Simulation summary

Task: estimate the r2SCAN+D4 result for beta-Bi$_2$Rh.
Answer: net spin moment 0.00 μ_B/atom

Q: What does r2SCAN give for Cs2PbSi in I-42d?
A: The theoretical density is 4.81 g/cm³, the E$_{compound}$ − E$_{competing}$ phases is 22 meV/atom and the atomization energy per atom is 2.48 eV/atom.